Simulation summary

MVS predicts that NiNbTa(010) surface (#70) (d_slab = 4.2 Å) has a N(E) within ~0.2 eV of E_F of 1.359 states/eV per atom.
DFT-r2SCAN predicts that WTaN (#157) has a N(E) within ~0.2 eV of E_F of 0.447 states/eV per atom.
HISS predicts that the (001) surface of ScTiNi (Pnma) (3.7 Å film) has a N(E) within ~0.2 eV of E_F of 0.609 states/eV per atom.
DFT-r2SCAN predicts that Sn2In3NiY3(10-10) surface (#189) (d_slab = 13.0 Å) has a N(E) within ~0.2 eV of E_F of 0.449 states/eV per atom.
v2-sregTM predicts that AgAu (#51) has a N(E) within ~0.2 eV of E_F of 0.280 states/eV per atom and an average band velocity magnitude at E_F of 11.86 10⁵ m/s.
BEEF-vdW predicts that the (10-10) surface of Zr3NiCu2Al3 (P-62m) (22.5 Å film) has a N(E) within ~0.2 eV of E_F of 0.637 states/eV per atom.
DFT-PBEsol gives InAgAuY(110) surface (#216) (d_slab = 9.7 Å) a N(E) within ~0.2 eV of E_F of 0.562 states/eV per atom.
HISS gives the (110) surface of Pd2InAl (P4/mmm) (13.0 Å film) (remark: doubtful) a N(E) within ~0.2 eV of E_F of 0.272 states/eV per atom.
DFT-HSE06 gives Ir2LaGe2(100) surface (#129) (d_slab = 6.4 Å) a N(E) within ~0.2 eV of E_F of 0.310 states/eV per atom.
r²SCAN+rVV10 predicts that a two-dimensional structure of 2H-vanadium disulfide (#194) (2L) has a N(E) within ~0.2 eV of E_F of 0.153 states/eV per atom, an electron spin polarization in an energy window around E_F of -67.88 % and a max. atomic spin moment m_s of 1.016 μ_B.
vdW-DF3-opt2 gives a (100) film of MgZrSb (about 11 Å thick (on the ordered crystal's own axes)) a N(E) within ~0.2 eV of E_F of 0.491 states/eV per atom.
N12 predicts that a (010)-cut slab of diniobium carbide (ca. 8 Å thick) has a N(E) within ~0.2 eV of E_F of 0.719 states/eV per atom.
r²SCAN+D3(BJ)-ATM+SOC gives AlMoNbTi(110) surface (#99) (d_slab = 4.6 Å) a N(E) within ~0.2 eV of E_F of 1.165 states/eV per atom.
DFT (LDA) predicts that Cu5Au6Ni(001) surface (#71) (d_slab = 17.9 Å) has a N(E) within ~0.2 eV of E_F of 0.339 states/eV per atom.
r²SCAN+SOC predicts that In4GaTe3Se2 (R-3m) (remark: doubtful) has a N(E) within ~0.2 eV of E_F of 0.449 states/eV per atom.
DFT-r2SCAN gives ordered Sb2Se0.5Te2.5 (#44) a N(E) within ~0.2 eV of E_F of 0.611 states/eV per atom.
DFT-PBEsol predicts that Sn2RhNiLa(100) surface (#129) (d_slab = 8.8 Å) has a N(E) within ~0.2 eV of E_F of 0.722 states/eV per atom.
DFT-PBEsol predicts that a (110)-cut slab of FeSrN2 (slab thickness of about 9 Å, indexed in the ordered cell, N atoms nearest the surface replaced with P) has a N(E) within ~0.2 eV of E_F of 0.515 states/eV per atom.
DFT (LDA) gives InScSr (#129) a N(E) within ~0.2 eV of E_F of 0.630 states/eV per atom.
DFT-PBEsol gives a (11-20)-cut slab of Zn2MgSrGe2 (around 9 Å in thickness, indices relative to the ordered structure's axes) a N(E) within ~0.2 eV of E_F of 0.196 states/eV per atom.
DFT-HSE06 predicts that Ni4PdCo(11-20) surface (#156) (d_slab = 7.6 Å) (remark: doubtful: the run may have ended in a false, metastable or unconverged electronic or spin state) has a N(E) within ~0.2 eV of E_F of 0.205 states/eV per atom, an electron spin polarization in an energy window around E_F of -3.97 % and a max. atomic spin moment m_s of 2.222 μ_B.
DFT-r2SCAN gives the (101) surface of Ti4RuPd (P4/mmm) (5.8 Å film) a N(E) within ~0.2 eV of E_F of 1.040 states/eV per atom.
r²SCAN+rVV10 gives ordered Mn2Ga0.5Al2.5(100) surface (#12) (d_slab = 17.7 Å) a N(E) within ~0.2 eV of E_F of 0.454 states/eV per atom, an electron spin polarization in an energy window around E_F of -27.91 % and a max. atomic spin moment m_s of 4.047 μ_B.
DFT-r2SCAN gives RuCoYGe2(100) surface (#119) (d_slab = 6.1 Å) a N(E) within ~0.2 eV of E_F of 0.802 states/eV per atom.